Relaxed structures from a DFT study of the reaction Cu(dmap)2* → Cu(CH3N(CH3)CH2C(CH3)O)(dmap)* + H* on Al-terminated θ-CuAl2(001) precovered with 2.7 CH3CH(CH2)CH3 per nm²

They can include metastable forms and reference structures, such as a clean host or a free molecule. Learned potentials proposed many of the starting structures, and made any amorphous part.

A slab (Al80C20Cu30H45), relaxed in rev-vdW-DF2 with the first 60 atoms held:
175
Lattice="13.5152 0 0 0 13.5152 0 0 0 27.5" pbc="T T F"
Al 2.275 0.068 6
Al 5.474 0.428 6
Al 13.447 2.275 6
Al 3.131 2.635 6
Al 7.681 2.771 6
Al 10.88 3.131 6
Al 5.338 4.978 6
Al 8.537 5.338 6
Al 13.087 5.474 6
Al 2.771 5.834 6
Al 10.744 7.681 6
Al 0.428 8.041 6
Al 4.978 8.177 6
Al 8.177 8.537 6
Al 2.635 10.384 6
Al 5.834 10.744 6
Al 10.384 10.88 6
Al 0.068 11.24 6
Al 8.041 13.087 6
Al 11.24 13.447 6
Cu 0 0 7.218
Cu 9.461 1.352 7.218
Cu 5.406 2.703 7.218
Cu 1.352 4.055 7.218
Cu 10.812 5.406 7.218
Cu 6.758 6.758 7.218
Cu 2.703 8.109 7.218
Cu 12.164 9.461 7.218
Cu 8.109 10.812 7.218
Cu 4.055 12.164 7.218
Al 3.987 0.924 8.435
Al 7.186 1.284 8.435
Al 11.736 1.419 8.435
Al 1.419 1.779 8.435
Al 9.393 3.627 8.435
Al 12.591 3.987 8.435
Al 3.627 4.122 8.435
Al 6.826 4.482 8.435
Al 1.284 6.33 8.435
Al 4.482 6.69 8.435
Al 9.033 6.826 8.435
Al 12.232 7.186 8.435
Al 6.69 9.033 8.435
Al 9.889 9.393 8.435
Al 0.924 9.529 8.435
Al 4.122 9.889 8.435
Al 12.096 11.736 8.435
Al 1.779 12.096 8.435
Al 6.33 12.232 8.435
Al 9.529 12.591 8.435
Cu 0 0 9.653
Cu 9.461 1.352 9.653
Cu 5.406 2.703 9.653
Cu 1.352 4.055 9.653
Cu 10.812 5.406 9.653
Cu 6.758 6.758 9.653
Cu 2.703 8.109 9.653
Cu 12.164 9.461 9.653
Cu 8.109 10.812 9.653
Cu 4.055 12.164 9.653
Al 2.274 0.106 10.78
Al 5.462 0.434 10.841
Al 3.129 2.627 10.803
Al 10.881 3.133 10.812
Al 5.383 4.966 10.832
Al 13.102 5.504 10.776
Al 2.848 5.823 10.762
Al 10.737 7.679 10.825
Al 0.435 8.037 10.822
Al 8.192 8.521 10.795
Al 2.613 10.397 10.785
Al 10.371 10.878 10.821
Al 0.071 11.238 10.831
Al 7.994 13.106 10.782
Al 11.209 13.405 10.764
Al 13.48 2.259 10.858
Al 7.67 2.797 10.895
Al 8.511 5.284 10.876
Al 4.978 8.156 10.869
Al 5.834 10.765 10.861
Cu 9.432 1.409 12.13
Cu 5.394 2.708 12.143
Cu 1.384 3.994 12.138
Cu 10.788 5.386 12.143
Cu 2.724 8.086 12.126
Cu 12.173 9.471 12.142
Cu 8.079 10.843 12.128
Cu 4.085 12.196 12.125
Cu 0.014 13.503 12.112
Cu 6.727 6.715 12.17
Al 3.718 1.007 13.005
Al 7.107 1.072 13.027
Al 11.767 1.41 12.977
Al 12.648 3.966 13.019
Al 3.639 4.369 13.002
Al 6.656 9.045 13.029
Al 4.149 9.907 13.019
Al 1.28 6.309 13.059
Al 9.041 6.909 13.058
Al 12.314 7.164 13.067
Al 9.874 9.383 13.098
Al 0.969 9.6 13.078
Al 11.966 11.786 13.057
Al 1.8 12.095 13.081
Al 9.464 12.634 13.11
Al 9.987 3.448 13.523
Al 6.315 4.614 13.477
Al 6.239 12.029 13.536
Al 1.176 1.788 13.557
Al 4.503 6.977 13.57
H 4.794 2.556 15.25
C 6.778 4.548 15.431
H 10.452 6.035 15.397
C 0.688 1.527 15.505
C 10.084 3.267 15.526
H 7.804 4.945 15.536
H 1.851 7.062 15.495
C 4.608 7.455 15.539
C 6.221 11.724 15.538
H 3.795 13.04 15.473
H 0.631 0.422 15.58
H 1.88 4.051 15.647
H 4.386 10.58 15.589
H 13.183 1.896 15.723
H 10.35 2.199 15.654
H 12.06 4.132 15.735
H 4.361 8.523 15.665
H 6.995 10.952 15.711
H 7.229 2.455 15.793
H 5.679 7.374 15.806
H 6.126 5.325 15.868
H 9.093 3.374 15.982
H 6.612 12.651 16.002
H 2.691 1.774 16.248
H 3.749 5.574 16.187
C 4.915 11.319 16.235
C 5.166 2.772 16.265
C 6.612 3.257 16.25
C 11.093 4.141 16.287
C 10.639 5.598 16.392
C 3.971 12.505 16.422
C 3.747 6.632 16.513
C 2.298 7.12 16.505
C 1.669 2.068 16.552
C 1.617 3.594 16.617
H 4.509 3.538 16.708
H 2.246 8.178 16.817
H 2.992 12.183 16.814
H 5.063 1.854 16.863
H 0.602 3.936 16.879
H 11.399 6.219 16.892
H 9.704 5.676 16.973
H 4.398 13.227 17.137
H 1.661 6.529 17.181
H 2.308 3.99 17.377
H 5.806 9.74 17.456
H 11.726 2.534 17.631
C 5.18 10.636 17.58
C 7.079 3.454 17.7
C 11.359 3.57 17.686
H 8.107 3.837 17.759
H 1.46 0.366 17.908
C 1.412 1.464 17.938
C 4.303 6.681 17.941
H 5.348 6.334 17.975
H 4.24 10.333 18.071
H 6.424 4.181 18.21
H 12.104 4.17 18.234
H 0.413 1.748 18.308
H 7.035 2.508 18.264
H 10.43 3.565 18.28
H 4.281 7.712 18.329
H 5.708 11.328 18.257
H 3.711 6.05 18.625
H 2.156 1.818 18.671
